DFT results

Crystal; Symmetry; Functional; Remark; Lattice constant a [Å]; Lattice constant c [Å]; Density [g/cm³]; Mean distance to the nearest neighbour [Å]
Hf2MoMn3; R-3m, No. 166; r2SCAN; doubtful; 5.189; 12.01; 10.99; 2.638